DFT results

At the r2SCAN+D3(BJ) level, In4S2Se3Te (Pm) shows a length of lattice vector a of 6.965 Å, a b lattice parameter of 3.943 Å, a lattice parameter c of 9.697 Å, a crystallographic density D$_x$ of 5.540 g/cc, an avg. NN distance r$_{NN}$ of 2.580 Å and an angle β between the conventional lattice vectors a and c of 92.02 deg.
At the HSE06 level, rhombohedral Na$_2$CsAs (R3m, no. 160) shows a length of lattice vector a of 5.108 Å, a lattice parameter c of 19.75 Å, a crystallographic density D$_x$ of 2.833 g/cc and an avg. NN distance r$_{NN}$ of 3.110 Å.
According to r2SCAN, tetragonal Ni$_2$NbZrSi$_4$ (P4mm, no. 99) has a length of lattice vector a of 3.602 Å, a lattice parameter c of 8.910 Å, a crystallographic density D$_x$ of 5.945 g/cc and an avg. NN distance r$_{NN}$ of 2.455 Å.
According to PBEsol, γ-In$_4$Cu$_9$ (at 7.5 gigapascals) has a length of lattice vector a of 8.890 Å, a crystallographic density D$_x$ of 9.748 g/cc, an avg. NN distance r$_{NN}$ of 2.506 Å, a smallest first-neighbour distance of copper of 2.439 Å, a largest Cu–ligand distance in the first coordination shell of 3.159 Å and a dilatation ΔV/V of -5.102 %. Measurements on In4Cu9 (cubic, P-43m) at ambient pressure find a = 9.097 Å.